Calculated properties

HISS gives a nitrogen dangling bond with two Si neighbours and one Ga neighbour plus an added H atom, near the interface of Si$_3$N$_4$ grown on the polar faces of Al$_{0.25}$Ga$_{0.75}$N (1.4 Å deep in a-Si$_3$N$_4$ beyond interface no. 1 (metal-polar Al$_{0.25}$Ga$_{0.75}$N(0001))) (remark: one site in one model; shallow levels aren't counted; a lower structure may be missing; the defect moves or rebonds away from this site; the carrier is trapped on other atoms nearby) a thermodynamically stable charge state for E$_F$ at the Al$_{0.25}$Ga$_{0.75}$N valence band maximum of 2 e and a thermodynamically stable charge state at E$_F$ = E$_{CBM}$ in Al$_{0.25}$Ga$_{0.75}$N of 0.00 e.

TASK gives an O vacancy near the interface of SiO2 on the polar faces of Al0.25Ga0.75N (4.1 Å into the amorphous SiO2 from interface 2, the N face, (000-1), of Al0.25Ga0.75N against SiO2, at a site bonded to 2 Si) (remark: one site in one model; shallow levels aren't counted) a thermodynamically stable charge state for E$_F$ at the Al$_{0.25}$Ga$_{0.75}$N valence band maximum of 2 e and a thermodynamically stable charge state at E$_F$ = E$_{CBM}$ in Al$_{0.25}$Ga$_{0.75}$N of 0.00 e.